* pristine molybdenum (110) substrate, surface Mo atom (bonded to 10 Mo, and to C and Ga of the adsorbate; 0.1 Å above the adsorbate-free surface's top heavy atom; one of 2 alike) beside the adsorbed product of the step GaMe3 → GaMe2* + Me*, coverage = 0.89/nm2: r2SCAN ΔSCF on r2SCAN+rVV10 geometries (remark: its lab check passed, but had no case like this; the product may have lower forms) Mo 3d5/2 XPS peak position on a Fermi-referenced binding-energy scale calibrated with one measured line 227.79 eV, Mo 3d5/2 chemical shift referenced to the substrate's own Mo 3d5/2 line -0.11 eV, Mo 3d5/2 CLS in the initial-state approximation, relative to the substrate peak -0.01 eV, core-hole screening contribution to the Mo 3d5/2 BE shift relative to the substrate signal -0.10 eV